Simulation summary

Formula & Space group & Case & Theory & WF [eV] \\
\hline
Cu$_2$CaSi$_2$(100) slab & I4/mmm, No. 139 & 4.1-Å-thick slab & DFT (PBE) & 3.8 \\